First-principles data

formula	symmetry	case	theory	remark	ionisation energy [eV]
trihafnium tetranitride	R3̄m, No. 166	(112̄0) surface plane, thickness t = 5.1 Å	HSE06	-	3.68
In₃BAs₂Sb₂	Cm, No. 8	(010) surface plane, thickness t = 10.5 Å	r2SCAN	-	4.91
ScAgF₄	P2₁/c, No. 14	(010) surface plane, thickness t = 5.2 Å	PBEsol	-	6.80
InGaPSb	Pmm2, No. 25	(100) surface plane, thickness t = 10.5 Å	HSE06	-	4.79
Pt₂SSe₂Te	P2₁, No. 4	two-dimensional (2D) nanosheet, 1 layer thick	HSE12+SOC	doubtful	6.31
LiScI₄	C2/m, No. 12	two-dimensional (2D) nanosheet, 4 monolayers	rVV10	-	6.16
Cr₂Se₂ClI	Pmm2, No. 25	two-dimensional (2D) nanosheet, 1 layer thick	r2SCAN+rVV10	doubtful	6.42
zirconium orthogermanate	I4₁/amd, No. 141	(110) surface plane, thickness t = 11.9 Å	r2SCAN+rVV10	-	8.10
Cs2TeCl4I2	I4/mmm	(101) surface, 12.5 Å film	r2SCAN+D3(BJ)-ATM	-	5.93
NaAgCdSe2	P3m1	(11-20) surface, 4.3 Å film	r2SCAN	-	4.83
Cu₂SnCl₆	-	two-dimensional (2D) nanosheet	r2SCAN	-	6.03
CsTlZn₂Sb₂	P3̄m1, No. 164	(112̄0) surface plane, thickness t = 9.0 Å	vdW-DF3-opt1	-	3.74
ZrS2	-	sheet	MS0	-	6.82
K₅H₃F₂	C2/m, No. 12	(100) surface plane, thickness t = 11.1 Å	HSE06	-	3.46
MgPSe₃	-	Te_Se in a sheet, substituted fraction x = 1/24	PBEsol	-	5.82
AcAt3	P63/m	(0001) surface, 12.3 Å film	r2SCAN	-	5.82